- trigonal ZnN2F2 in P-3m1, #164: r2SCAN+rVV10 Pugh ratio (K/G) 2.92, longitudinal speed of sound 3.61 km s⁻¹, transverse acoustic velocity 1.75 km s⁻¹, average speed of sound 1.97 km s⁻¹, characteristic Debye temperature Θ 245 K, minimum lattice thermal conductivity κ_min 0.69 W/m-K
- AgMnSnS4 in Imma: r2SCAN Pugh ratio (K/G) 2.86, longitudinal speed of sound 4.69 km s⁻¹, transverse acoustic velocity 2.29 km s⁻¹, average speed of sound 2.57 km s⁻¹, characteristic Debye temperature Θ 278 K, minimum lattice thermal conductivity κ_min 0.68 W/m-K
- monoclinic ZrBaSi2O7 in C2, #5: r2SCAN Pugh ratio (K/G) 2.22, longitudinal speed of sound 6.92 km s⁻¹, transverse acoustic velocity 3.67 km s⁻¹, average speed of sound 4.10 km s⁻¹, characteristic Debye temperature Θ 513 K, minimum lattice thermal conductivity κ_min 1.4 W/m-K
- hexagonal Sc3Mg3PdGe2 (scandium magnesium palladium germanide) in P-62m, #189: r2SCAN (remark: metallic, and in good metals electrons carry most of the heat) Pugh ratio (K/G) 1.50, longitudinal speed of sound 5.97 km s⁻¹, transverse acoustic velocity 3.55 km s⁻¹, average speed of sound 3.93 km s⁻¹, characteristic Debye temperature Θ 437 K, minimum lattice thermal conductivity κ_min 1.0 W/m-K
- cubic intermetallic PrPt2 in Fd-3m, #227: r2SCAN (remark: metallic, and in good metals electrons carry most of the heat) Pugh ratio (K/G) 2.30, longitudinal speed of sound 4.17 km s⁻¹, transverse acoustic velocity 2.19 km s⁻¹, average speed of sound 2.45 km s⁻¹, characteristic Debye temperature Θ 270 K, minimum lattice thermal conductivity κ_min 0.65 W/m-K
- orthorhombic La2CuTiS5 (lanthanum copper titanium sulfide) in Cmc2_1, #36: r2SCAN Pugh ratio (K/G) 1.89, longitudinal speed of sound 5.26 km s⁻¹, transverse acoustic velocity 2.93 km s⁻¹, average speed of sound 3.26 km s⁻¹, characteristic Debye temperature Θ 354 K, minimum lattice thermal conductivity κ_min 0.82 W/m-K
- tetragonal intermetallic Fe4Co3 in I4/mmm, #139: r2SCAN (remark: metallic, and in good metals electrons carry most of the heat) Pugh ratio (K/G) 1.80, longitudinal speed of sound 6.46 km s⁻¹, transverse acoustic velocity 3.65 km s⁻¹, average speed of sound 4.06 km s⁻¹, characteristic Debye temperature Θ 536 K, minimum lattice thermal conductivity κ_min 1.5 W/m-K
- monoclinic Sc8SiTe3 in Pm, #6: r2SCAN (remark: metallic, and in good metals electrons carry most of the heat) Pugh ratio (K/G) 1.54, longitudinal speed of sound 5.46 km s⁻¹, transverse acoustic velocity 3.22 km s⁻¹, average speed of sound 3.57 km s⁻¹, characteristic Debye temperature Θ 373 K, minimum lattice thermal conductivity κ_min 0.82 W/m-K
- monoclinic intermetallic MnZn6Ga2 in C2/m, #12: r2SCAN (remark: metallic, and in good metals electrons carry most of the heat) Pugh ratio (K/G) 2.98, longitudinal speed of sound 4.01 km s⁻¹, transverse acoustic velocity 1.93 km s⁻¹, average speed of sound 2.17 km s⁻¹, characteristic Debye temperature Θ 265 K, minimum lattice thermal conductivity κ_min 0.73 W/m-K
- pyrochlore Ru2Cd2O7: r2SCAN Pugh ratio (K/G) 2.02, longitudinal speed of sound 6.61 km s⁻¹, transverse acoustic velocity 3.61 km s⁻¹, average speed of sound 4.02 km s⁻¹, characteristic Debye temperature Θ 526 K, minimum lattice thermal conductivity κ_min 1.5 W/m-K
- monoclinic intermetallic Mg3Au8 in C2/m, #12: r2SCAN (remark: metallic, and in good metals electrons carry most of the heat) Pugh ratio (K/G) 3.57, longitudinal speed of sound 3.43 km s⁻¹, transverse acoustic velocity 1.55 km s⁻¹, average speed of sound 1.75 km s⁻¹, characteristic Debye temperature Θ 201 K, minimum lattice thermal conductivity κ_min 0.54 W/m-K
- orthorhombic La4N3F in Cmmm, #65: r2SCAN (remark: metallic, and in good metals electrons carry most of the heat) Pugh ratio (K/G) 1.92, longitudinal speed of sound 5.31 km s⁻¹, transverse acoustic velocity 2.94 km s⁻¹, average speed of sound 3.28 km s⁻¹, characteristic Debye temperature Θ 371 K, minimum lattice thermal conductivity κ_min 0.90 W/m-K
- BaGa2O4 in C2: r2SCAN Pugh ratio (K/G) 5.61, longitudinal speed of sound 3.87 km s⁻¹, transverse acoustic velocity 1.47 km s⁻¹, average speed of sound 1.67 km s⁻¹, characteristic Debye temperature Θ 192 K, minimum lattice thermal conductivity κ_min 0.56 W/m-K
- orthorhombic intermetallic CaLaPd2In4 in Amm2, #38: r2SCAN (remark: metallic, and in good metals electrons carry most of the heat) Pugh ratio (K/G) 2.45, longitudinal speed of sound 3.84 km s⁻¹, transverse acoustic velocity 1.98 km s⁻¹, average speed of sound 2.21 km s⁻¹, characteristic Debye temperature Θ 231 K, minimum lattice thermal conductivity κ_min 0.53 W/m-K
- Ca4InSb in P4/mmm: r2SCAN (remark: metallic, and in good metals electrons carry most of the heat) Pugh ratio (K/G) 1.49, longitudinal speed of sound 4.37 km s⁻¹, transverse acoustic velocity 2.60 km s⁻¹, average speed of sound 2.88 km s⁻¹, characteristic Debye temperature Θ 260 K, minimum lattice thermal conductivity κ_min 0.49 W/m-K
- monoclinic intermetallic ZrNi3Zn9 in C2/m, #12: r2SCAN (remark: metallic, and in good metals electrons carry most of the heat) Pugh ratio (K/G) 2.00, longitudinal speed of sound 5.17 km s⁻¹, transverse acoustic velocity 2.83 km s⁻¹, average speed of sound 3.16 km s⁻¹, characteristic Debye temperature Θ 394 K, minimum lattice thermal conductivity κ_min 1.1 W/m-K